Computed values

- (100) E-phase TiNiSi surface, slab thickness = 6.2 Å: PBE density of states within about 0.2 eV of the Fermi level 0.851 states/eV per atom